First-principles data

La2Pt3IrSn4 (space group C222), neutral lanthanum vacancy (VLa), supercell of 30 atoms by r2SCAN meta-GGA => density of states within about 0.4 eV of the Fermi energy 0.528 states/eV per atom